First-principles data

- clean TiN (100) facet, bis(ethylcyclopentadienyl)ruthenium adsorbed on a full inhibitor layer of trichloro(propyl)silane (bound by Si(nPr)Cl3 → SiC3H7Cl2* + Cl*; 1.7 per nm²), less one molecule per cell,, 10 Pa gas pressure, 1.78 nm² cell: transition-state theory on rev-vdW-DF2//r2SCAN+rVV10 (remark: not checked against measurements; with estimated vibrations) common logarithm of the fraction of sites occupied by the intact molecule at equilibrium at 250 °C, disregarding reactions -1.3
- polar orthorhombic (Pca21) HfO2 with La on 6.25% of the cation sites and compensating vacancies on 1.56% of the O sites, (111) film at -2% biaxial strain, one quasi-random Hf30La2O63 cell: DFT (PBEsol) (remark: not checked against measurements) mean static dielectric constant at fixed strain 22.9, film k value (static, out-of-plane, fixed strain) 25.3, average high-frequency dielectric constant ε∞ 5.12, long-axis (a) static dielectric constant, strain-clamped 21.3, ε22^S (static) 23.8, static dielectric constant parallel to the polarization axis c at constant strain 23.6
- amorphous indium gallium zinc oxide with an atomic ratio of In:Ga:Zn = 2:1:2, Zn atom (bonded to 4 O at 1.91 to 2.08 Å), melt-quench model no. 3, without defects: HSE06 on r2SCAN geometries (remark: such values missed their lab check; a learned potential made the glass) ⁶⁷Zn quadrupole coupling C_Q (eQV_zz/h) -26.9 MHz
- a-InGaZnO4, In atom (bonded to 6 O at 2.09 to 2.38 Å), melt-quench model no. 5, without defects: r2SCAN with semicore states (remark: such values missed their lab check, which had only other elements; a learned potential made the glass) ¹¹⁵In C_Q 291 MHz
- gaseous BCl3(NH3): PBE0-D3(BJ) B-L bond length (L bound through Cl) 1.828 Å, B-L bond length (L bound through N) 1.612 Å, IAO atomic charge at the B center 0.15 e, Q_Bader of the central B 2.06 e
- hydroxylated (0001) surface of α-Al2O3, carrying 15.3 bridging OH per nm², with 4.4 HF per nm² adsorbed, 1.37 nm² surface cell: rev-vdW-DF2//r2SCAN+rVV10 (remark: a rebuilt layer, which a real surface needn't reach) vacuum potential energy step change from the unmodified surface, relative to the deep-slab potential 1.27 eV
- gaseous InH3(PH3): PBE0-D3(BJ) In-L bond length (L bound through H) 1.732 Å, In-L bond length (L bound through P) 2.784 Å, IAO atomic charge at the In center 0.30 e, Q_Bader of the central In 1.04 e
- fluorinated monoclinic ZrO2(-111), with 18.0 F per nm², ligand transfer F* + HI → I* + HF, which hands I to a top Zr atom (originally bonded to 5 F and 3 O), 1.33 nm² cell: r2SCAN+rVV10 (remark: this method missed its lab check on barriers; a lower path may exist; the starting site has a lower form; the surface is metastable, as it has a lower form) forward activation barrier starting from the adsorbed reactant 0.89 eV, relative energy of the transition state, with the separated reactants as zero 0.50 eV, reverse barrier from the adsorbed products 0.34 eV, effective barrier including desorption, defined as the largest rise from any state to a later state 0.96 eV